{"formula": "GB diffusion of S in the Σ5 (210)[001] symmetric tilt GB of fcc Cu", "xc": "DFT (PBEsol)", "remark": "the same calculation in r2SCAN missed its lab check", "migration energy of the S–vacancy pair on Cu sites along [001] [eV]": 0.57, "migration energy of the S–vacancy pair on Cu sites along [1-20] [eV]": 0.98, "sulfur interstitial or interstitialcy migration barrier in the [001] direction [eV]": 0.52, "sulfur interstitial or interstitialcy migration barrier in the [1-20] direction [eV]": 0.96}
{"formula": "tetragonal P42/nmc ZrO2 with Y substituting 6.25% of the cation sites and charge-compensating vacancies on 1.56% of the O sites", "case": "Zr30Y2O63 SQS supercell, one configuration, matched to the polar phase's (111) plane at +3% biaxial strain, own lowest-energy orientation", "xc": "r²SCAN+rVV10", "remark": "this method missed its lab check; the tetragonal cell is distorted, and is tetragonal only on average", "⟨ε^S⟩, static relative permittivity": 44.0, "out-of-plane static permittivity at fixed strain, fourfold axis about 55° from the film normal": 25.9, "lowest eigenvalue of the clamped static dielectric tensor": 20.7, "ε2^S (static, ε1^S ≤ ε2^S ≤ ε3^S, principal values)": 36.8, "largest eigenvalue of the static dielectric tensor at fixed strain": 74.4}
{"formula": "gaseous Rh(NMe2)", "case": "name: (dimethylamido)rhodium", "xc": "CCSD(T)//ωB97X-D3(BJ)", "remark": "not checked against measurements; a ground state's spin is unsure", "first adiabatic ionization energy [eV]": 6.83}
{"formula": "adsorbed Ir monomer on the clean (0001) surface of beta-Si3N4", "xc": "transition-state theory on rev-vdW-DF2 with r²SCAN+rVV10's prefactor", "remark": "the same calculation in r2SCAN+rVV10 missed its lab check on barriers; the surface is metastable, as it has a lower form", "k_hop per path along the easiest direction (T = 25 °C) [s⁻¹]": 1.9e-32, "k_hop per path along the easiest direction (T = 100 °C) [s⁻¹]": 1.6e-23, "k_hop per path along the easiest direction (T = 250 °C) [s⁻¹]": 2.2e-13, "k_hop per path along the easiest direction (T = 400 °C) [s⁻¹]": 9.5e-08}